[r²SCAN] NbWMo (Fmm2): energy of formation = -0.06 eV per atom
[r²SCAN] Y3Pd2 (R-3): energy of formation = -0.73 eV per atom
[r²SCAN+U] Co2F7 (P1): energy of formation = -1.83 eV per atom
[r²SCAN] Rh3Tl2Pb (P6/mmm): energy of formation = -0.07 eV per atom